Relaxed structures from a DFT study of Mn on Al's site at the Al core of the 30° Shockley partial in AlAs (F-43m)

They can include metastable forms and reference structures, such as a clean host or a free molecule. Learned potentials proposed many of the starting structures, and made any amorphous part.

The defect in the perfect supercell (Al287As288Mn, charge +2, net moment 2 μB), relaxed in r2SCAN:
576
Lattice="20.8685 -19.675 0 20.8685 19.675 0 0 0 16.0646" pbc="T T T"
As 20.87 -17.213 0.001
Al 23.191 -16.395 0
As 16.233 -13.935 0
As 23.189 -13.936 -0.001
Al 18.552 -13.116 0
Al 25.508 -13.119 0
As 11.594 -10.658 0
As 18.551 -10.657 -0.001
Al 13.913 -9.838 0
Al 20.87 -9.837 -0.001
Al 27.826 -9.841 0.002
As 13.913 -7.379 -0.001
As 20.87 -7.378 -0.002
Al 9.276 -6.56 0
Al 16.232 -6.559 -0.001
Al 23.187 -6.556 -0.001
Al 30.147 -6.545 0.009
As 9.275 -4.1 0
As 16.231 -4.099 -0.001
As 23.186 -4.098 -0.001
As 37.105 -4.093 0.009
Al 4.641 -3.279 0
Al 11.594 -3.282 -0.001
Al 18.549 -3.28 -0.001
Al 25.501 -3.275 -0.001
Al 32.453 -3.268 0.02
As 4.638 -0.82 0.001
As 11.593 -0.821 -0.001
As 18.549 -0.82 -0.001
As 25.504 -0.818 -0.001
As 32.463 -0.809 0.001
As 39.421 -0.816 0.003
Al 0.007 0.004 0.002
Al 6.958 -0.002 0
Al 13.912 -0.004 -0.001
Al 20.867 0 -0.001
Al 27.819 0.004 0
Al 34.785 0.005 0.007
As 6.956 2.458 0
As 13.912 2.458 -0.001
As 20.868 2.459 0
As 27.823 2.461 0
As 34.783 2.463 0.001
Al 9.275 3.273 -0.001
Al 16.231 3.273 -0.001
Al 23.186 3.279 0
Al 30.141 3.28 0.001
Al 37.103 3.281 0.002
As 9.274 5.736 0
As 16.233 5.736 0
As 23.188 5.738 0.001
As 30.144 5.739 0
Al 11.593 6.547 -0.001
Al 18.553 6.553 0
Al 25.506 6.558 0.001
Al 32.463 6.558 0.001
As 11.593 9.015 0.001
As 18.554 9.015 0.001
As 25.506 9.017 0.001
Al 20.874 9.836 0.001
Al 27.826 9.837 0.001
As 13.925 12.3 0.008
As 20.871 12.296 0.002
As 27.825 12.296 0.001
Al 16.255 13.128 0.002
Al 23.193 13.118 0.001
As 23.188 15.576 0.001
Al 18.563 16.404 0.004
Al 19.713 -16.393 2.01
As 19.711 -13.935 2.008
As 26.665 -13.938 2.008
Al 15.074 -13.116 2.009
Al 22.03 -13.116 2.008
As 15.073 -10.657 2.008
As 22.029 -10.657 2.006
As 28.983 -10.66 2.008
Al 10.435 -9.838 2.009
Al 17.392 -9.837 2.008
Al 24.347 -9.838 2.008
As 10.434 -7.379 2.008
As 17.392 -7.378 2.007
As 24.351 -7.378 2.003
As 31.305 -7.381 2.007
Al 12.754 -6.56 2.008
Al 19.71 -6.557 2.007
Al 26.667 -6.554 2.009
Al 33.613 -6.545 2.018
As 5.797 -4.1 2.009
As 12.753 -4.1 2.007
As 19.709 -4.098 2.007
As 26.664 -4.097 2.006
As 33.626 -4.091 2.015
Al 8.117 -3.281 2.008
Al 15.071 -3.281 2.007
Al 22.026 -3.277 2.007
Al 28.977 -3.273 2.013
Al 35.947 -3.269 2.017
As 1.161 -0.818 2.01
As 8.115 -0.821 2.008
As 15.071 -0.821 2.007
As 22.027 -0.819 2.007
As 28.983 -0.817 2.008
As 35.944 -0.814 2.012
Al 3.481 0.001 2.009
Al 10.434 -0.004 2.007
Al 17.389 -0.002 2.007
Al 24.344 0.002 2.007
Al 31.298 0.004 2.016
Al 38.265 0.006 2.012
As 3.479 2.459 2.008
As 10.434 2.457 2.007
As 17.39 2.459 2.007
As 24.346 2.46 2.008
As 31.304 2.462 2.008
As 38.261 2.463 2.01
Al 5.797 3.277 2.008
Al 12.752 3.272 2.007
Al 19.709 3.277 2.008
Al 26.663 3.281 2.009
Al 33.623 3.282 2.011
As 12.752 5.736 2.007
As 19.71 5.738 2.009
As 26.665 5.739 2.009
As 33.623 5.74 2.008
Al 8.114 6.553 2.009
Al 15.069 6.551 2.003
Al 22.029 6.557 2.009
Al 28.984 6.558 2.009
As 15.074 9.02 2.009
As 22.029 9.017 2.01
As 28.985 9.017 2.009
Al 10.43 9.831 2.01
Al 17.395 9.835 2.006
Al 24.349 9.837 2.009
As 17.395 12.295 2.017
As 24.347 12.296 2.01
Al 19.719 13.123 2.008
Al 26.667 13.116 2.009
As 19.712 15.579 2.012
Al 22.035 16.4 2.01
As 20.87 -17.214 4.017
Al 23.189 -16.396 4.016
As 16.233 -13.934 4.016
As 23.187 -13.937 4.016
Al 18.552 -13.115 4.016
Al 25.505 -13.119 4.016
As 11.595 -10.657 4.016
As 18.551 -10.656 4.015
As 25.505 -10.659 4.015
Al 13.914 -9.838 4.016
Al 20.87 -9.837 4.015
Al 27.821 -9.841 4.016
As 13.914 -7.378 4.016
As 20.872 -7.378 4.013
As 27.825 -7.38 4.013
Al 9.275 -6.56 4.017
Al 16.232 -6.558 4.015
Al 23.189 -6.556 4.014
Al 30.138 -6.555 4.017
As 9.274 -4.101 4.016
As 16.231 -4.099 4.015
As 23.187 -4.098 4.014
As 30.144 -4.098 4.015
As 37.104 -4.095 4.021
Al 4.64 -3.279 4.017
Al 11.594 -3.282 4.016
Al 18.549 -3.279 4.015
Al 25.503 -3.276 4.016
Al 32.458 -3.271 4.024
As 4.638 -0.82 4.017
As 11.593 -0.822 4.015
As 18.549 -0.819 4.015
As 25.505 -0.819 4.015
As 32.464 -0.816 4.019
As 39.421 -0.816 4.019
Al 0.004 0.003 4.018
Al 6.957 -0.002 4.016
Al 13.911 -0.004 4.015
Al 20.867 0 4.015
Al 27.821 0.003 4.017
Al 34.783 0.007 4.02
As 6.956 2.457 4.016
As 13.911 2.458 4.015
As 20.868 2.46 4.016
As 27.825 2.46 4.016
As 34.783 2.463 4.018
Al 9.274 3.274 4.016
Al 16.228 3.276 4.013
Al 23.186 3.28 4.016
Al 30.142 3.28 4.018
Al 37.102 3.283 4.018
As 9.274 5.735 4.015
As 16.23 5.741 4.015
As 23.187 5.739 4.017
As 30.145 5.738 4.016
Al 11.591 6.552 4.016
Al 18.55 6.556 4.015
Al 25.506 6.558 4.017
Al 32.464 6.559 4.017
As 11.592 9.014 4.015
As 18.55 9.018 4.018
As 25.506 9.017 4.018
Al 13.906 9.835 4.015
Al 20.871 9.838 4.016
Al 27.826 9.836 4.017
As 13.917 12.296 4.02
As 20.867 12.297 4.019
As 27.824 12.295 4.017
Al 16.233 13.125 4.02
Al 23.19 13.119 4.017
As 23.188 15.577 4.018
Al 18.556 16.402 4.02
Al 19.712 -16.394 6.024
As 19.71 -13.935 6.024
As 26.665 -13.939 6.023
Al 15.074 -13.115 6.024
Al 22.028 -13.117 6.023
As 15.074 -10.656 6.024
As 22.028 -10.658 6.023
As 28.982 -10.661 6.021
Al 10.436 -9.839 6.024
Al 17.392 -9.837 6.024
Al 24.345 -9.839 6.022
As 10.435 -7.38 6.024
As 17.393 -7.378 6.023
As 24.347 -7.379 6.021
As 31.302 -7.381 6.02
Al 12.754 -6.56 6.024
Al 19.711 -6.557 6.022
Al 26.661 -6.557 6.02
Al 33.612 -6.551 6.024
As 5.796 -4.1 6.025
As 12.753 -4.1 6.024
As 19.709 -4.098 6.023
As 26.665 -4.099 6.022
As 33.624 -4.096 6.027
Al 8.116 -3.281 6.024
Al 15.071 -3.281 6.023
Al 22.026 -3.278 6.022
Al 28.98 -3.275 6.023
Al 35.943 -3.272 6.027
As 1.161 -0.818 6.025
As 8.115 -0.822 6.024
As 15.071 -0.821 6.023
As 22.027 -0.819 6.023
As 28.984 -0.819 6.024
As 35.943 -0.816 6.026
Al 3.481 0 6.024
Al 10.434 -0.004 6.023
Al 17.388 -0.001 6.023
Al 24.344 0.002 6.023
Al 31.3 0.004 6.026
Al 38.263 0.005 6.026
As 3.479 2.459 6.024
As 10.433 2.456 6.023
As 17.389 2.462 6.023
As 24.346 2.46 6.024
As 31.305 2.461 6.025
As 38.261 2.462 6.025
Al 5.797 3.276 6.023
Al 12.751 3.273 6.023
Al 19.708 3.278 6.024
Al 26.664 3.28 6.024
Al 33.623 3.283 6.025
As 12.751 5.735 6.022
As 19.708 5.739 6.024
As 26.666 5.738 6.025
As 33.623 5.74 6.025
Al 8.113 6.553 6.022
Al 15.068 6.554 6.023
Al 22.028 6.558 6.025
Al 28.985 6.556 6.025
As 15.071 9.017 6.022
As 22.027 9.018 6.026
As 28.985 9.016 6.025
Al 10.429 9.833 6.021
Al 17.39 9.838 6.025
Al 24.347 9.837 6.025
As 17.391 12.297 6.028
As 24.343 12.296 6.026
Al 19.711 13.122 6.026
Al 26.665 13.117 6.025
As 19.711 15.579 6.026
Al 22.032 16.399 6.026
As 20.87 -17.214 8.032
Al 23.189 -16.396 8.031
As 16.233 -13.935 8.032
As 23.187 -13.937 8.031
Al 18.552 -13.116 8.032
Al 25.505 -13.12 8.03
As 11.595 -10.658 8.033
As 18.551 -10.657 8.032
As 25.504 -10.66 8.03
Al 13.914 -9.838 8.032
Al 20.869 -9.837 8.031
Al 27.82 -9.842 8.027
As 13.914 -7.379 8.032
As 20.87 -7.378 8.031
As 27.822 -7.381 8.028
Al 9.275 -6.56 8.032
Al 16.232 -6.559 8.031
Al 23.187 -6.557 8.029
Al 30.134 -6.557 8.021
As 9.274 -4.101 8.032
As 16.231 -4.099 8.031
As 23.187 -4.099 8.03
As 30.143 -4.099 8.031
As 37.102 -4.096 8.034
Al 4.639 -3.279 8.033
Al 11.593 -3.282 8.031
Al 18.549 -3.279 8.03
Al 25.502 -3.276 8.029
Al 32.458 -3.274 8.029
As 4.638 -0.821 8.032
As 11.593 -0.822 8.031
As 18.549 -0.819 8.03
As 25.505 -0.819 8.031
As 32.464 -0.818 8.033
As 39.42 -0.817 8.033
Al 0.004 0.003 8.032
Al 6.957 -0.003 8.032
Al 13.911 -0.004 8.031
Al 20.867 0 8.03
Al 27.821 0.003 8.03
Al 34.783 0.005 8.032
As 6.956 2.457 8.031
As 13.911 2.457 8.03
As 20.868 2.46 8.031
As 27.825 2.46 8.033
As 34.783 2.462 8.033
Al 9.273 3.273 8.03
Al 16.229 3.275 8.032
Al 23.187 3.279 8.031
Al 30.143 3.278 8.033
Al 37.102 3.282 8.032
As 9.273 5.734 8.03
As 16.231 5.739 8.03
As 23.187 5.738 8.032
As 30.145 5.737 8.034
Al 11.59 6.55 8.029
Al 18.55 6.556 8.033
Al 25.506 6.558 8.032
Al 32.464 6.558 8.032
As 11.591 9.012 8.027
As 18.549 9.018 8.033
As 25.506 9.017 8.033
Al 13.906 9.832 8.029
Al 20.87 9.838 8.034
Al 27.826 9.836 8.032
As 13.915 12.293 8.029
As 20.864 12.297 8.036
As 27.824 12.295 8.032
Al 16.231 13.123 8.034
Al 23.187 13.119 8.035
As 23.187 15.576 8.034
Al 18.554 16.401 8.033
Al 19.712 -16.394 10.04
As 19.711 -13.935 10.04
As 26.664 -13.939 10.038
Al 15.074 -13.116 10.04
Al 22.029 -13.117 10.039
As 15.073 -10.657 10.04
As 22.029 -10.657 10.039
As 28.981 -10.663 10.035
Al 10.435 -9.839 10.04
Al 17.392 -9.837 10.04
Al 24.346 -9.839 10.037
As 10.434 -7.379 10.04
As 17.392 -7.378 10.039
As 24.346 -7.379 10.039
As 31.297 -7.385 10.03
Al 12.754 -6.56 10.04
Al 19.709 -6.557 10.039
Al 26.661 -6.554 10.03
Al 33.605 -6.553 10.029
As 5.797 -4.1 10.041
As 12.753 -4.1 10.04
As 19.709 -4.098 10.038
As 26.662 -4.098 10.038
As 33.624 -4.097 10.04
Al 8.116 -3.281 10.04
Al 15.071 -3.281 10.039
Al 22.026 -3.278 10.038
Al 28.976 -3.273 10.033
Al 35.944 -3.272 10.037
As 1.16 -0.819 10.041
As 8.115 -0.822 10.04
As 15.071 -0.821 10.039
As 22.027 -0.819 10.039
As 28.982 -0.817 10.04
As 35.943 -0.817 10.04
Al 3.481 0 10.04
Al 10.434 -0.005 10.039
Al 17.389 -0.002 10.039
Al 24.344 0.002 10.039
Al 31.299 -0.001 10.037
Al 38.264 0.004 10.04
As 3.478 2.458 10.04
As 10.433 2.456 10.039
As 17.39 2.459 10.039
As 24.346 2.46 10.04
As 31.305 2.458 10.043
As 38.261 2.461 10.04
Al 5.797 3.275 10.038
Al 12.752 3.27 10.039
Al 19.709 3.277 10.039
Al 26.663 3.28 10.04
Al 33.623 3.28 10.04
As 12.752 5.733 10.036
As 19.71 5.738 10.04
As 26.665 5.739 10.04
As 33.623 5.739 10.041
Al 15.069 6.546 10.041
Al 8.112 6.551 10.036
Al 22.029 6.557 10.04
Al 28.984 6.558 10.04
As 15.074 9.013 10.033
As 22.029 9.017 10.041
As 28.985 9.017 10.041
Al 10.427 9.828 10.03
Al 17.393 9.833 10.044
Al 24.349 9.837 10.04
As 17.385 12.294 10.043
As 24.346 12.296 10.041
Al 19.712 13.122 10.047
Al 26.667 13.116 10.04
As 19.71 15.578 10.042
Al 22.032 16.399 10.042
As 20.87 -17.214 12.048
Al 23.19 -16.396 12.048
As 16.232 -13.936 12.049
As 23.188 -13.936 12.048
Al 18.552 -13.116 12.048
Al 25.507 -13.12 12.046
As 11.594 -10.658 12.049
As 18.551 -10.657 12.048
As 25.505 -10.659 12.046
Al 13.913 -9.838 12.048
Al 20.87 -9.837 12.047
Al 27.824 -9.842 12.041
As 13.913 -7.379 12.048
As 20.869 -7.378 12.047
As 27.817 -7.382 12.046
Al 9.276 -6.56 12.048
Al 16.232 -6.559 12.047
Al 23.186 -6.556 12.046
Al 30.132 -6.55 12.023
As 9.275 -4.1 12.048
As 16.231 -4.099 12.047
As 23.185 -4.098 12.047
As 30.136 -4.095 12.047
As 37.099 -4.096 12.049
Al 4.641 -3.279 12.049
Al 11.594 -3.282 12.048
Al 18.549 -3.28 12.047
Al 25.5 -3.275 12.046
Al 32.453 -3.281 12.039
As 4.638 -0.82 12.048
As 11.593 -0.822 12.047
As 18.549 -0.82 12.047
As 25.504 -0.818 12.047
As 39.42 -0.818 12.049
Al 0.006 0.002 12.049
Al 6.957 -0.003 12.048
Al 13.912 -0.005 12.047
Al 20.867 0 12.047
Al 27.819 0.004 12.047
Al 34.784 0.002 12.046
As 6.955 2.457 12.047
As 13.912 2.457 12.047
As 20.868 2.459 12.047
As 27.823 2.461 12.048
As 34.782 2.461 12.049
Al 9.274 3.271 12.046
Al 16.231 3.272 12.047
Al 23.186 3.279 12.047
Al 30.141 3.28 12.048
Al 37.103 3.28 12.048
As 9.273 5.734 12.045
As 16.233 5.736 12.047
As 23.188 5.738 12.048
As 30.144 5.738 12.049
Al 11.591 6.541 12.044
Al 18.553 6.553 12.048
Al 25.506 6.558 12.048
Al 32.463 6.558 12.048
As 11.59 9.008 12.038
As 18.554 9.015 12.049
As 25.506 9.017 12.049
Al 13.909 9.809 12.048
Al 20.874 9.835 12.049
Al 27.826 9.837 12.048
As 13.906 12.28 12.041
As 20.87 12.295 12.05
As 27.825 12.296 12.049
Al 23.192 13.118 12.049
As 23.188 15.576 12.049
As 32.464 -0.818 12.053
Al 16.239 13.124 12.062
Al 18.559 16.401 12.05
As 31.295 -7.382 14.04
Al 10.441 9.816 14.05
Al 19.713 -16.396 14.057
As 19.71 -13.936 14.056
As 26.666 -13.935 14.055
Al 15.074 -13.117 14.057
Al 22.03 -13.117 14.056
As 15.073 -10.657 14.056
As 22.029 -10.657 14.055
As 28.981 -10.657 14.053
Al 10.435 -9.839 14.056
Al 17.392 -9.838 14.056
Al 24.347 -9.838 14.055
As 10.434 -7.379 14.056
As 17.391 -7.378 14.055
As 24.347 -7.378 14.055
Al 12.753 -6.56 14.056
Al 19.709 -6.558 14.055
Al 26.662 -6.552 14.054
Mn 33.622 -6.557 14.058
As 5.797 -4.1 14.057
As 12.753 -4.1 14.056
As 19.708 -4.098 14.055
As 26.661 -4.096 14.055
As 33.619 -4.09 14.068
Al 8.117 -3.281 14.056
Al 15.072 -3.282 14.055
Al 22.025 -3.278 14.055
Al 28.974 -3.272 14.055
Al 35.957 -3.277 14.063
As 1.161 -0.818 14.057
As 8.116 -0.821 14.056
As 15.072 -0.821 14.055
As 22.027 -0.819 14.055
As 28.98 -0.816 14.056
As 35.939 -0.815 14.059
Al 3.482 0.001 14.057
Al 10.434 -0.005 14.056
Al 17.39 -0.003 14.055
Al 24.343 0.002 14.055
Al 31.297 0.003 14.058
Al 38.268 0.001 14.058
As 3.479 2.461 14.056
As 10.434 2.457 14.055
As 17.391 2.458 14.056
As 24.346 2.46 14.056
As 31.303 2.461 14.057
As 38.259 2.46 14.057
Al 5.8 3.276 14.056
Al 12.752 3.271 14.055
Al 19.71 3.277 14.056
Al 26.663 3.281 14.056
Al 33.622 3.28 14.057
As 12.753 5.736 14.055
As 19.711 5.737 14.056
As 26.665 5.739 14.057
As 33.623 5.739 14.057
Al 8.119 6.549 14.055
Al 15.073 6.545 14.055
Al 22.03 6.557 14.057
Al 28.983 6.558 14.057
As 15.078 9.012 14.054
As 22.03 9.017 14.057
As 28.984 9.017 14.057
Al 17.4 9.83 14.057
Al 24.349 9.837 14.057
As 17.396 12.292 14.06
As 24.347 12.296 14.057
Al 19.721 13.12 14.058
Al 26.668 13.116 14.057
As 19.711 15.577 14.059
Al 22.035 16.399 14.058
As 25.507 -10.657 16.063
As 27.828 -7.379 16.057
As 30.14 -4.092 16.063
Al 13.911 9.823 16.055
